Calculated properties

Y3Si in R-3m was studied in SG4, where its volume equals 28.0 Å^3/atom.
Within r2SCAN meta-GGA, PtPdSi in Pnma is found to have a volume of 14.5 Å^3/atom.
In2Al2B3N7 in Imm2 was studied in SevenNet-0 (machine-learned potential), where its enthalpy of formation equals -0.51 eV per atom.
Lu2CS in R-3m was studied in PET-MAD-S 1.6 (machine-learned potential), where its elastic tensor component C44 equals 101.3 GPa, its isotropic Poisson ratio (VRH) equals 0.174, its longitudinal sound velocity v_l (polycrystalline) equals 5.032 km s⁻¹, its isotropic aggregate V_S equals 3.161 km s⁻¹ and its θ_D from elastic constants equals 401.3 K.